Calculated properties

- missing Si atom close to the Al₂O₃/Si(001) heterointerface, 4.6 Å into the Si from interface 1, the upper (001) face of Si against Al2O3, at a site bonded to 4 Si: DFT-HSE06 (remark: one site in one model; a metastable level; a nearby site is lower; a lower state of another sort isn't counted; includes a wider rearrangement of the stack; not converged with the cell's size; this method missed its lab check) thermodynamic charge-state transition energy (0/-1) from the top of the silicon valence band 1.08 eV, trap depth below the Si conduction band, 0/-1 transition 0.05 eV, 0/-1 CTL referenced to the VBM of amorphous Al₂O₃ 3.28 eV, separation between the amorphous Al₂O₃ conduction-band edge and the 0/-1 trap level, EC − Et 2.16 eV
- O vacancy near the interface of ZrO₂ on SiO₂ on Si(001), 2.7 Å into the amorphous SiO2 from interface 3, the second interface of SiO2 with ZrO2, at a site bonded to 1 Si + 1 Zr: DFT-HSE06 (remark: one site in one model; this method missed its lab check) thermodynamic charge-state transition energy (+1/0) from the top of the silicon valence band 0.42 eV, trap depth below the Si conduction band, +1/0 transition 0.70 eV, +1/0 CTL referenced to the VBM of amorphous ZrO₂ 3.72 eV, separation between the amorphous ZrO₂ conduction-band edge and the +1/0 trap level, EC − Et 1.34 eV, +1/0 CTL referenced to the VBM of amorphous SiO₂ 4.23 eV, separation between the amorphous SiO₂ conduction-band edge and the +1/0 trap level, EC − Et 3.24 eV
- O_i near the interfaces of the HfO₂/SiO₂/Si(110) stack, 1.1 Å into the amorphous SiO2 from interface 1, the upper (110) face of Si against SiO2, bonded to 2 Si at charge 0, bonded to 2 Si at charge -2: TASK (remark: one site in one model; one charge is only metastable; its rebonding leaves an atom further out short of a bond; the defect moves or rebonds away from this site; the same calculation in HSE06 missed its lab check) thermodynamic charge-state transition energy (0/-1) from the top of the silicon valence band 4.90 eV, thermodynamic charge-state transition energy (0/-2) from the top of the silicon valence band 2.62 eV
- a Si vacancy near the interface of Si4O5N2 on Si(001), 3.4 Å into the Si from interface 1: DFT-r2SCAN (remark: one site in one model; one charge is only metastable; a nearby site is lower; a lower state of another sort isn't counted; a broken-symmetry spin state; the same calculation in HSE06 missed its lab check) thermodynamic charge-state transition energy (+1/0) from the top of the silicon valence band -0.10 eV
- an O vacancy with added H and NH2 near the interface of SiO2 on Si(001) (model 2), 0.8 Å into the Si from interface 1: HISS (remark: one site in one model; a lower structure may be missing; the same calculation in HSE06 missed its lab check) thermodynamic charge-state transition energy (+2/0) from the top of the silicon valence band 0.38 eV
- an N vacancy near the interface of Si3N4 on Si(111), 5.4 Å into the amorphous Si3N4 from interface 1, at a site bonded to 3 Si: TASK (remark: one site in one model; the defect moves or rebonds away from this site; the same calculation in HSE06 missed its lab check) thermodynamic charge-state transition energy (+1/-1) from the top of the silicon valence band 0.24 eV
- interstitial H near the interface of HfO2 on Si(001), 7.9 Å into the Si from interface 2, the lower (001) face of Si against HfO2, bonded to 2 Si at charge +1, bonded to 1 Si at charge -1: DFT-r2SCAN (remark: one site in one model; a metastable level in HSE06; its depth differs with its charge; the same calculation in HSE06 missed its lab check) thermodynamic charge-state transition energy (0/-1) from the top of the silicon valence band 0.59 eV
- H_i near the interfaces of the Hf₀.₅Zr₀.₅O₂/SiO₂/Si(001) stack, 1.7 Å into the amorphous SiO2 from interface 2, the first interface of SiO2 with Hf0.5Zr0.5O2, bonded to 1 O at charge +1, bonded to 2 Hf at charge -1: HISS (remark: one site in one model; its depth differs with its charge; the same calculation in HSE06 missed its lab check) thermodynamic charge-state transition energy (+1/-1) from the top of the silicon valence band 0.70 eV
- H interstitial close to the Si(001)/Si₂N₂O interface, 1.0 Å into the Si from interface 1, bonded to 1 Si at charge +1, bonded to 1 Si at charge -1: HISS (remark: one site in one model; one charge is only metastable; includes a wider rearrangement of the stack; the same calculation in HSE06 missed its lab check) thermodynamic charge-state transition energy (+1/0) from the top of the silicon valence band 3.59 eV
- an O vacancy near the interface of Al2O3/SiO2 on Si(001), 0.9 Å into the amorphous SiO2 from interface 4, the lower (001) face of Si against SiO2, at a site bonded to 2 Si: HISS (remark: one site in one model; one charge is only metastable; includes a wider rearrangement of the stack; not converged with the cell's size; the same calculation in HSE06 missed its lab check) thermodynamic charge-state transition energy (+1/0) from the top of the silicon valence band -1.56 eV